{"formula": "dissociation of adsorbed SiBr2Cl2 into SiBrCl2* and Br* on Si-terminated t-MoSi2(112) (tetragonal)", "xc": "RPBE//rev-vdW-DF2", "remark": "the reactant is unbound in this method, so this means little", "ETS − EIS, with the adsorbed reactant as initial state [eV]": 0.67}
{"formula": "a free-standing (001) film of 6 cation layers cut from polar orthorhombic (Pca21) HfO2", "case": "polar axis c, with 1 × (O replaced by N on the positive face and H⁺ added on the negative face) per 26 Å² cell", "xc": "one-shot HSE06 on r²SCAN+rVV10 orbitals and geometries", "remark": "not checked against measurements; sensitive to the arrangement of H; the k-mesh can miss a band edge", "ionization potential (IP) on the positive-polarization side [eV]": 7.64, "IE of the P⁻ face [eV]": 7.08, "electron affinity (EA) on the face with positive polarisation charge [eV]": 2.85, "P− surface electron affinity [eV]": 2.28, "theoretical band gap (counting any surface states) [eV]": 4.80}
{"formula": "polar orthorhombic (Pca21) HfO2 with Y on 6.25% of the cation sites and compensating vacancies on 1.56% of the O sites, with the dopants filling adjacent cation planes in turn, normal to the polar phase's c axis", "case": "stress-free, Hf30Y2O63 cell", "xc": "r2SCAN", "remark": "not checked against measurements", "polycrystalline bulk modulus in the Hill approximation [GPa]": 215, "GH [GPa]": 109}
{"formula": "P_S adjacent to V_S in the same S plane, free-standing 2H-WS2 single layer", "xc": "dielectric-dependent range-separated hybrid r²SCAN", "remark": "such values missed their lab check", "(0/1−) defect level above the top of the valence band [eV]": 1.06, "(0/1−) defect level below the bottom of the conduction band [eV]": 1.87, "ε(0/-1) vs. vacuum [eV]": -5.37}
{"formula": "aqueous cleavage of the As-O bond of As(OH)2-OAs(OH)2 (a cluster model of the native oxide of a III-V compound of As) by OH⁻", "case": "3 extra explicit H2O, [etchant] = 1 M, associative pathway", "xc": "r²SCAN-D4/SMD//B3LYP-D4", "remark": "this method missed its lab check; the change with temperature is unreliable", "base-10 logarithm of the per-bond Eyring rate in s⁻¹ at 80 °C and an etchant concentration of 1 mol L⁻¹": 4.4}
{"formula": "L12 TaIr3", "sg": "Pm-3m, No. 221", "case": "r2SCAN lattice parameters and atomic positions", "xc": "HSE06", "⟨vF⟩ [×10⁵ m/s]": 9.27}
{"formula": "amorphous SiO2 with 4.1 OH per nm²", "case": "reaction APTES → C9H22NO3Si* + H* (by N-H scission, opening one of the surface's Si-O bonds; APTES = (3-aminopropyl)triethoxysilane), 1.45 nm² cell", "xc": "r²SCAN+rVV10", "remark": "one patch of a glass that a learned potential made; the slab has a lower form", "length of the H-O bond created by the reaction, measured in the product [Å]": 0.97, "length of the N-Si bond created by the reaction, measured in the product [Å]": 1.68}
{"formula": "scandium trialuminide", "sg": "Pm-3m, No. 221", "case": "randomly distributed N interstitials, concentration of 5.8 per 100 host sites", "xc": "LDA on PBEsol geometries", "N(EF) [states/(eV atom)]": 0.36}
{"formula": "gas-phase reaction LaMeCl2 → LaCl2 + Me", "xc": "ωB97M-V//PBE0-D3(BJ)", "remark": "not checked against measurements", "bond dissociation enthalpy at 298 K [kJ/mol]": 283.7, "reaction free energy at 298 K and 1 bar [kJ/mol]": 246, "reaction free energy at 500 K and 1 bar [kJ/mol]": 218, "reaction free energy at 700 K and 1 bar [kJ/mol]": 191}
{"formula": "Ta(HI)NI3(ads) on nitrogen-terminated ε-TaN(10-11)", "xc": "rev-vdW-DF2", "remark": "some starts fell apart, so it may be short-lived", "adsorbate net charge from Bader charge analysis [e]": -1.28, "ΔΦ upon adsorption (1 adsorbate per 1.12 nm²) [eV]": 0.54, "largest harmonic frequency of the adsorbed species [1/cm]": 2087}
{"formula": "an adlayer of CH3C on Si-terminated HfSi(210) (axes b < c < a)", "case": "1.07 nm² cell", "xc": "r²SCAN+rVV10//rev-vdW-DF2", "remark": "not checked against measurements", "average formation energy per adsorbed species at 8.4 per square nanometre, relative to CH4 and H2 in the gas phase [eV]": 2.28, "average formation energy per adsorbed species at 9.4 per square nanometre, relative to CH4 and H2 in the gas phase [eV]": 2.47, "average formation energy per adsorbed species at 10.3 per square nanometre, relative to CH4 and H2 in the gas phase [eV]": 2.66, "average formation energy per adsorbed species at 11.2 per square nanometre, relative to CH4 and H2 in the gas phase [eV]": 2.82}
{"formula": "the gas-phase dissociative electron attachment e⁻ + Mn(CO)2 → Mn(CO)⁻ + CO", "xc": "PBE0-D3(BJ)//ωB97X-D3(BJ)", "remark": "not checked against measurements", "reaction threshold energy from thermochemistry at 0 K [eV]": 0.53}
{"formula": "near-interface regular Si–O bond, a-HfO2 on a-SiO2", "case": "1.3 Å into the amorphous SiO2 from interface 1, total charge 0, reaction: Si-O + HF → Si-F + H-O", "xc": "HISS", "remark": "one path at one site in one model; an end point may not be fully relaxed; more than one step, with one saddle converged; not checked against measurements", "ΔETS vs. neutral site + HF(g) [eV]": 1.44}
{"formula": "Cl substituting for Al at the coincidence interface of Al3Sc(111) with Ta-terminated WC-type TaN(0001)", "case": "one solute atom per 0.87 nm², matched at 1:4 surface cells, rotated by 0°, TaN strained by -1.6% and -1.6%", "xc": "PBEsol", "remark": "not checked against measurements; an idealized interface, with no sites tried inside the TaN", "energy of the solute at its most stable segregation site minus that on a substitutional site in bulk Al3Sc [eV]": -0.32}
{"formula": "hexagonal gallium nitride", "case": "native nitrogen interstitial next to a native nitrogen interstitial (N_i–N_i), charge +2, Cs symmetry, local vibrational mode: the 5th highest of 8 found about its light atoms, in a phonon gap", "xc": "r2SCAN", "remark": "the defect has a further local mode, which wasn't calculated", "mode kinetic energy fraction on N at 1.34 Å from the defect's N": 0.27, "mode kinetic energy fraction on N at 1.36 Å from the defect's N": 0.26, "fractional contribution to the mode kinetic energy from a Ga neighbour 1.90 Å away from the N of the defect": 0.09, "mode kinetic energy fraction on one of the two defect N atoms": 0.07, "fraction of the mode's kinetic energy on a nearby N atom": 0.07, "fraction of the mode's kinetic energy on the other of the two defect N atoms": 0.07}
{"formula": "ClF3 on bare C-type (bixbyite) In2O3(111)", "case": "coverage 0.56 × 10¹⁴ cm⁻², molecular state", "xc": "ωB97M-V//r²SCAN+rVV10", "remark": "not checked against measurements; partly dissociated, with a bond stretched by over 18%; at best metastable, as a reacted form is lower in r2SCAN+rVV10", "adsorption energy (negative if bound) [eV]": -1.34}